Computed values

[r²SCAN+rVV10] SnPtF6 (R-3): net magnetization = 0.00 μ_B/atom
[r²SCAN, for the best-conducting or the mean polarisation] Cu7Al (Fm-3m): energy of the lowest-lying plasmon mode for the most conducting or the mean polarization = 11.21 eV
[r²SCAN with spin-orbit coupling] Tl2Sn2Te3 (C2/m): E_inv (r2SCAN, negative for inverted bands) = 0.52 eV
[r²SCAN] Y2PS (R-3m): electrical resistivity of a square nanowire 8 nm wide at 300 K (r2SCAN) = 34.7 μΩ-cm
[RPBE] Pd3NaH (Pm-3m), compare: mixture: volume calculated with the RPBE functional = 14.05 Å³/atom, energy of formation E_f at the RPBE level = -0.087 eV per atom
[LDA against the same mixture] TiFeTe (F-43m), compare: mixture: LDA energy relative to the mixture of competing phases = -87 meV atom⁻¹
[PBEsol, Reuss's bound at 300 K] GaZrScN (P63mc): BR (300 K, PBEsol) = 129 GPa
[r²SCAN] Sr3MgGe2O8 (P21/c): electron effective mass = 0.42 m_e
[r²SCAN] InAgGeSe4 (I-4): ε(0) = 10.6
[r²SCAN+rVV10] Ga2BaTe4 (I422): volume = 34.8 Å³/atom
[r²SCAN+rVV10] Os2RbP2 (I4/mmm): volume = 20.9 Å³/atom
[r²SCAN, from the optical spectrum] AuMgSr (Pnma): Drude plasma frequency = 3.88 eV
[GGA-PBEsol] ZnCuBaAs2 (I-4m2): ρ(300 K) for 8 nm × 8 nm wire = 64.7 μΩ-cm
[r²SCAN, of the electrons alone, at long wavelengths] GaCuSi2P4 (Pmn21): refractive index = 3.312, birefringence = 0.181
[r²SCAN+rVV10] BaTi2O5 (C2/m): frequency of the softest optical mode at the Brillouin-zone center = -223 cm⁻¹, highest zone-centre vibrational frequency including the LO shift = 892 cm⁻¹
[r²SCAN] NaSbO3 (Fd-3m): average LTC at 300 K excluding isotope scattering, from r2SCAN Boltzmann transport calculations = 3.78 W/mK, four-phonon contribution to the total scattering rate of heat-carrying phonons at 300 K (BTE, r2SCAN) = 14 %
[a calculation of effective masses (r²SCAN on HSE06's structure, without spin-orbit coupling)] SrSiO3 (Pm-3m): mh* along the lightest direction = 1.57 m_e, hole effective mass in the heaviest direction = 1.57 m_e, splitting between the top two valence bands at the VBM = 0.00 eV, closest approach in energy of the next band to the lowest conduction band in the vicinity of the CBM = 2.51 eV, smallest separation ΔE_min to the next band for near-edge hole states = 0.00 eV
[r²SCAN] UBaO2F4 (P-1): crystal density = 6.49 g cm⁻³, E_hull (compound itself excluded from the hull) = -29 meV atom⁻¹, cohesive energy per atom = 5.86 eV per atom
[HSE06] Na2Cr2O7 (C2/m): calculated bandgap = 3.94 eV
[r²SCAN+rVV10] VO2F (Pna21): volume = 11.8 Å³/atom
[r²SCAN] Ti2DyO5 (Pbam): heat of formation = -3.50 eV per atom
[r²SCAN+rVV10] SeSBr2 (Cc): crystal density = 3.83 g cm⁻³, E_hull (compound itself excluded from the hull) = 41 meV atom⁻¹, cohesive energy per atom = 2.24 eV per atom
[r²SCAN] Ru3ScC (Pm-3m): solar absorptance of a flat surface = 49 %, plasmonic figure of merit −ε′/ε″ at 633 nm = 0.00, optical reflectance for 633 nm light = 45 %, visible light transmission (VLT) at 10 nm film thickness = 20 %, polarised reflectance contrast ΔR at 633 nm = 0 points, imaginary part of the interband dielectric function averaged over 800–2500 nm = 20.9
[HSE06] SrNaP (P4/nmm): calculated bandgap = 1.85 eV
[r²SCAN] ZrTe2 (Fd-3m): net magnetization = 0.00 μ_B/atom
[r²SCAN+rVV10] Ta2Te (P4/nmm): width of the energy window where the principal components of Re ε differ in sign = 0.00 eV, CIELAB chroma C*ab = 5, L* = 76, a* (+ red, − green) = 2, b* (yellowness/blueness) = 5, minimum plasma energy over polarizations = 1.69 eV
[DD-r²SCANH with spin-orbit coupling] NbI2Cl3 (Pmn21): DD-r2SCANH minimum direct gap minus fundamental gap = 0.01 eV
[r²SCAN] In9Ni2K (P6/mmm): net magnetization = 0.00 μ_B/atom
[r²SCAN] InNaGe2O6 (C2/c): net magnetization = 0.00 μ_B/atom
[r²SCAN] La2C2I (P3121): heat of formation = -0.86 eV per atom
[HSE06] SnGeO3 (R-3): calculated lowest direct bandgap = 3.94 eV
[r²SCAN] SnNi2As (P-6m2): crystal density = 8.34 g cm⁻³, E_hull (compound itself excluded from the hull) = 44 meV atom⁻¹, cohesive energy per atom = 4.10 eV per atom, total DOS at the Fermi energy = 0.59 per eV per atom